Calculated properties

- copper in Fm-3m, I at a vacancy trap site, I at a site neighboring 12 Cu: r2SCAN (remark: not checked against measurements; the small cell strains the interstitial, raising its energy) interstitial I–vacancy binding energy without zero-point correction (positive = attractive) 4.49 eV, vacancy trapping energy of interstitial iodine with zero-point correction (positive when trapping is favorable) 4.49 eV